Na2Mn3O7 (P-1), (1-10) surface | r²SCAN+U | surface energy 0.62 J/m2
CuPr2Rh2 (Cmce, #64), (131) face | PBEsol | surface energy 1.27 J/m2